First-principles data

Formula; Symmetry; System; Theory; Result
Mg₃InTi₁₂N₁₂S₆; P3̄1m, #162; -; DFT (r2SCAN); "shear modulus G 62 GPa; modulus of elasticity in tension 142 GPa"
SrCo₃Rh₃As₄; P6̄m2, #187; -; DFT (r2SCAN); cell volume per atom 15.0 Å³ per atom
Mg₁₁InSe₄S₈; P1, #1; -; r2SCANh; cell volume per atom 24.1 Å³ per atom
Mg₄N₂S; Fd3̄m, #227; -; GW (G0W0 from r2SCAN); theoretical E_gap 3.98 eV
Cs₆CaV₂O₈Te; P3̄m1, #164; -; DFT (r2SCAN); cell volume per atom 28.8 Å³ per atom
NdZnAsO; P6₃mc, #186; -; DFT (r2SCAN); "ρ 6.58 g/cm^3; formation energy with respect to competing phases 73 meV atom⁻¹"
MgHg₂Se₃; Imm2, #44; -; r2SCAN+rVV10; "ρ 6.56 g/cm^3; formation energy with respect to competing phases 36 meV atom⁻¹; energy of cohesion 2.52 eV/atom"
K₈Zn₄Ge₄O₁₅(O₂); P2₁, #4; -; DFT (r2SCAN); cell volume per atom 15.2 Å³ per atom
elpasolite Rb₂NaCrF₆; -; (100) slab; r2SCAN+U; specific surface energy 0.52 J m-2
W₂Mo₂C₃; Pmn2₁, #31; -; DFT (r2SCAN); "shear modulus G 197 GPa; modulus of elasticity in tension 497 GPa"
Cd₂SnO₄ (cadmium orthostannate); Pbca, #61; -; DFT (r2SCAN); net spin moment 0.00 μB/atom
SrCu2HfO4; P2/c; -; DFT (r2SCAN); E_form -2.37 eV/atom